First-principles data

## missing O atom near the interface of amorphous La2O3 with amorphous SiO2, at a depth of 1.5 Å in amorphous La2O3 from interface 2, 4-fold coordinated by La
r2SCAN results
remark: one site in one model; shallow levels aren't counted; a nearby site is lower; a lower state of another sort isn't counted; a lower structure may be missing
equilibrium trap charge state with EF at Ev of a-La2O3: 2 e
defect charge state with the Fermi level at the conduction band edge of amorphous La2O3: 0.00 e